Simulation summary

At the r2SCAN ΔSCF on r2SCAN+rVV10 geometries level, a surface Ru atom (bonded to H and 9 Ru, and to N of the adsorbate; level with the adsorbate-free surface's top heavy atom) beside reacted Co(CO)3(NO) (turned into C3HCoNO4 (with H from the slab, on H and Ru)) on Ru(0001) with one fcc-bound H atom per top-layer Ru atom (coverage 0.99 per nm²) (remark: its lab check passed, but had no case like this; other products may be lower) shows a Ru 3d5/2 core-electron binding energy (CEBE) from E$_{F}$ on a scale anchored to one measured line of 279.99 eV, a Ru 3d5/2 BE shift from the substrate signal of 0.00 eV, a ΔBE_initial(Ru 3d5/2) vs. substrate peak of 0.00 eV and a Ru 3d5/2 XPS shift due to final-state effects, measured from the substrate's own peak of 0.00 eV.